Q: What does GGA-PBEsol give for boundary diffusion of N along the Σ5 (001) TGB in face-centered cubic Rh (remark: the same calculation in r2SCAN missed its lab check)?
A: The activation energy including any defect formation (along [310]) is 1.21 eV, the activation energy including any defect formation (along [-130]) is 1.09 eV, the activation energy in the easiest direction minus the bulk's is -0.30 eV and the activation energy in the easiest direction minus the bulk's, plus the segregation energy is -1.26 eV.

Q: What does HSE06 on r2SCAN geometries give for the O vacancy at the threading edge (a-type) dislocation in ZnO (P63mc) (Burgers vector 1/3⟨11-20⟩, line along [0001], glide plane (1-100), core structure: 8 ring, one defect per 10.4 Å of line) (remark: the same calculation in r2SCAN missed its lab check in Si)?
A: The binding energy to the dislocation (positive if they attract, charge +2) is 2.02 eV and the binding energy to the dislocation (positive if they attract, charge 0) is 1.39 eV.

Task: estimate the HSE06//r2SCAN+rVV10 result for the reaction O(surface) + Br2(g) → 2 Br(surface) + 1/2 O2(g) on Br-substituted anatase TiO₂(001), with 7.0 O/nm² of the initially bare surface replaced by 2 Br per O (1.28 nm² surface cell) (remark: not checked against measurements; a rebuilt layer, which a real surface needn't reach; the starting surface has a lower form).
Answer: mean reaction energy (from zero up to this coverage) 0.82 eV

Q: What does r²SCAN give for N on O's site next to Si on Al's site in alpha-Al2O3 (R-3c) (charge -2, C1 symmetry, atom: the defect's Si, with 1 N and 2 O as neighbours)?
A: The on-site force constant (stiffest axis, with all other atoms held) is 41.1 eV/Å², the on-site force constant (middle axis, with all other atoms held) is 28.1 eV/Å² and the on-site force constant (softest axis, with all other atoms held) is 25.0 eV/Å².

Task: estimate the r²SCAN result for a Ga atom (bonded to 5 O; 3.55 Å from the defect) at an O vacancy with one H 3.5 Å away (charge -1; as H on metal; the missing O was bonded to 2 Ga and 1 Zn; the metals nearest to the vacant site are Ga at 1.3 Å, Ga at 1.8 Å, Zn at 2.1 Å, Ga at 3.2 Å and Ga at 3.5 Å) in amorphous Ga-Zn mixed oxide with a molar Ga-to-Zn ratio of 2:1 (remark: not checked against measurements; a learned potential made the glass; metals trap two of the electrons; without the cell's charged background, about 0.2 eV higher per unit of positive charge; with the core hole its sign may differ).
Answer: initial-state Ga 1s binding-energy shift (relative to its element's mean in the defect-free film) 0.03 eV and initial-state Ga 1s binding-energy shift (relative to the same atom without the defect) 0.10 eV

Q: What does r²SCAN give for the point defect Ptᵢ in lead(II) zirconate (Pbam, No. 55)?
A: The Bader charge of the Pt atom (defect charge +4) is 0.86 e, the Bader charge of the Pt atom (defect charge +3) is 0.81 e, the Bader charge of the Pt atom (defect charge +2) is 0.68 e, the Bader charge of the Pt atom (defect charge 0) is -0.17 e, the Bader charge of the Pt atom (defect charge -2) is -0.97 e and the Bader charge of the Pt atom (defect charge -4) is -1.16 e.

Q: What does B3LYP-D4/C-PCM give for the Si-H bond of Si(SiH₃)(OH)₂-H, a model cluster for silicon, oxidized by aqueous H₂O₂ in the presence of F⁻ (multi-step oxidation pathway, 3 extra explicit waters, 1 mol L⁻¹ pre-associated etchant) (remark: this method missed its lab check)?
A: The Gibbs energy rise at 25 °C (between the two points that set ωB97M-V's barrier) is 84.3 kJ/mol.

Task: estimate the HISS result for a Pt_{Si}-Bi_{Si} pair in c-elemental silicon (M_tot = 1 μ_B at q = 0, M_tot = 0 μ_B at q = -1, metastable state at q = -1) (remark: the spin is unsure; such barriers missed their lab check, and real ones can be far lower).
Answer: Marcus capture barrier (electron capture at charge 0) 0.21 eV